r2SCAN+rVV10 predicts that In3Pt2 (01-11) (P-3m1) has a surface formation energy of 1.11 J m⁻².

r2SCAN+rVV10 gives the (001) surface of Sr3Al2O6 (I4/mmm) a surface formation energy of 0.86 J m⁻².

DFT (r2SCAN) predicts that the (120) surface of Y16PdAl15O48 (P-1) has a surface formation energy of 1.61 J m⁻².

r2SCAN+rVV10 predicts that the (11-20) surface of In2SeS (P3m1) (remark: perhaps lowered by a distortion) has a surface formation energy of 0.36 J m⁻².

DFT (r2SCAN) predicts that RuScSi (20-21) (P-62m) has a surface formation energy of 2.21 J m⁻².

DFT (r2SCAN) predicts that Ru3Ba6O12Cl2 (0001) (P-3m1) has a surface formation energy of 0.19 J m⁻².

DFT (r2SCAN) gives Ni4Co3Hf2 (010) (C2/m) a surface formation energy of 2.58 J m⁻².

r2SCAN+rVV10 gives kesterite-type copper zinc tin selenide (102) a surface formation energy of 0.61 J m⁻².

DFT (r2SCAN) predicts that the (112) surface of Ag16Ga15AlSe24S8 (P1) has a surface formation energy of 0.51 J m⁻².

r2SCAN+rVV10 gives the (211) surface of Ni2TaGa (Fm-3m) (no spin) a surface formation energy of 2.59 J m⁻².

DFT (r2SCAN) gives RuNb2Ta3 (123) (Imma) a surface formation energy of 2.58 J m⁻².

DFT (r2SCAN) gives the (01-12) surface of Mo7Cr (R-3m) a surface formation energy of 2.94 J m⁻².

DFT (r2SCAN) predicts that Ga5Y9S21 (01-12) (R3) has a surface formation energy of 0.66 J m⁻².

DFT (r2SCAN) predicts that In2NiY (130) (Cmcm) (non-spin-polarized) has a surface formation energy of 1.10 J m⁻².

DFT (r2SCAN) predicts that the (001) surface of La3In2 (Immm) has a surface formation energy of 0.83 J m⁻².

DFT (r2SCAN) predicts that Al4Tb (011) (Imma) has a surface formation energy of 1.19 J m⁻².